Calculated properties

Formula, Space group, Case, Functional, Result
ScInN₂, R3̄m, at 6 GPa, r2SCAN meta-GGA, lowest zone-center optical phonon frequency (negative if imaginary) 149.7 1/cm; one-third of the trace of the high-frequency dielectric tensor 7.975; zero-frequency electronic refractive index (directional average) 2.824; double refraction (ne − no) -0.080
CaPd₂Cd, Fm3̄m, -, PET-OMat-S (machine-learned potential), elastic stiffness coefficient c11 64.87 GPa; elastic stiffness coefficient c12 79.78 GPa; elastic stiffness coefficient c44 38.40 GPa
BiMn₂VO₇, Cm, "+2% biaxial strain parallel to (001), zero out-of-plane strain", DFT (PBE), net spin moment 0.73 μB per atom
GeCTe₄, C2, -, DFT (PBE), calculated band-gap energy 0.32 eV